Calculated properties

With SevenNet-l3i5 (machine-learned potential), we obtain for ZnSc₂Zr in P4/mmm a c44 of 27.99 GPa, a polycrystalline Poisson's ratio ν (Hill average) of 0.339, a longitudinal wave velocity of the polycrystalline aggregate of 4.471 km s⁻¹, a transverse sound velocity v_t of the polycrystalline aggregate of 2.208 km s⁻¹ and a Debye temperature (elastic) of 264.3 K.
With MACE-MPA-0 (machine-learned potential), we obtain for CoNi2Si4 in R-3m a c44 of 75.84 GPa, a polycrystalline Poisson's ratio ν (Hill average) of 0.406, a longitudinal wave velocity of the polycrystalline aggregate of 5.987 km s⁻¹, a transverse sound velocity v_t of the polycrystalline aggregate of 2.381 km s⁻¹ and a Debye temperature (elastic) of 341.4 K.
With DFT-PBEsol, we obtain for MnIr₂Sn₄ in R3̄m (remark: not the ground state) a c44 of -7.79 GPa and a highest spin moment of any atom of 3.347 μB.
Calculations on In₄GeS₃ in I4/mmm with MACE-MPA-0 (machine-learned potential) yield a c44 of 20.43 GPa, a polycrystalline Poisson's ratio ν (Hill average) of 0.316, a longitudinal wave velocity of the polycrystalline aggregate of 4.149 km s⁻¹, a transverse sound velocity v_t of the polycrystalline aggregate of 2.151 km s⁻¹ and a Debye temperature (elastic) of 253.3 K.